We ran r2SCAN meta-GGA on BaRhZn2 (space group R3m) and found that its bulk modulus is 57 GPa.